Calculated properties

When a neutral missing Pb atom in a sheet of PbBaI (24-atom simulation cell) is calculated with SOGGA, the computed energy separation between the highest filled and lowest empty states is 0.000 eV.

We ran DFT-LDA on MgCd4S2Te3 (R3m) and found that its computed energy separation between the highest filled and lowest empty states is 0.036 eV.

When Hg at the Cd position (site 1 of 2) in monoclinic Zn3Cd2MgO6 (Pm) (on 1 of 4 sublattice sites) is calculated with DFT-LDA, the computed energy separation between the highest filled and lowest empty states is 0.068 eV.

We ran GGA-PBEsol on Al substituting for Sn (site 3 of 6) in Sn6Ge3Si5 (Cm) (1 in 18) and found that its computed energy separation between the highest filled and lowest empty states is 0.000 eV.

We ran optB88-vdW on Si substituting for As in TaAs (I41md) (1 in 18) and found that its computed energy separation between the highest filled and lowest empty states is 0.000 eV.

We ran GGA-PBEsol on Ga substituting for Hg in Ag2HgSnSTe3 (Cm) (1 in 4) and found that its computed energy separation between the highest filled and lowest empty states is 0.000 eV.

We ran r2SCAN0 on a neutral missing Zn atom in triclinic ZnCd2MgO4 (P1) (32-atom simulation cell) and found that its computed energy separation between the highest filled and lowest empty states is 1.384 eV, its total spin moment per cell is 2 Bohr magnetons and its largest on-site spin moment is 0.711 Bohr magnetons.